Simulation summary

1. freestanding HfO2 membrane with (011) faces and 8 cation layers, derived from the polar oIII polymorph (Pca2_1), polar axis: c, surface substitution: O by NH, 1 per face, cell area: 37 Å²: r2SCAN+rVV10 (remark: not checked against measurements; includes the effect of the field from its faces' net charge; it may have no barrier to the lower form; only metastable) excess normal force per unit width per face along the 5.22 Å cell edge (positive in tension) -2.18 N/m, excess stress per surface transverse to the 5.22 Å cell edge (positive values tensile) 2.66 N/m, magnitude of the excess stress σxy per face (x along the 5.22 Å cell edge) 2.36 N/m